formula & space group & functional & result \\
\hline
tetragonal Li$_{3}$AsSe$_{4}$ & #121 & HSE06 & net spin moment 0.00 μB per atom \\
tetragonal sodium aluminium hydride & #88 & PBE & shear modulus 12 GPa; tensile modulus 30 GPa \\
rhombohedral indium(III) iodate & #148 & r2SCAN+rVV10 & net spin moment 0.00 μB per atom \\
rhombohedral Ba$_{2}$NiRhO$_{6}$ & #166 & r2SCAN+U & maximum local moment m$_{max}$ 1.62 Bohr magnetons; μ$_{0M}$ 0.17 T; E(lowest non-FM order) − E(FM) -17 meV per magnetic atom \\
scheelite-type potassium metaperiodate & - & diffusion Monte Carlo on cohesion (with LDA's fixed nodes, against r2SCAN+rVV10) & DMC correction to E$_{coh}$ -0.22 eV/atom \\
tetragonal SrMnN & #129 & r2SCAN & V/N 18.6 Å³/atom \\
monoclinic Pr$_{2}$NiMnO$_{6}$ & #14 & r2SCAN & mass density 7.12 g/cc; ΔE vs. competing phases -44 meV per atom \\
monoclinic AgFeCl$_{5}$ & #12 & r2SCAN+rVV10 & V/N 29.3 Å³/atom \\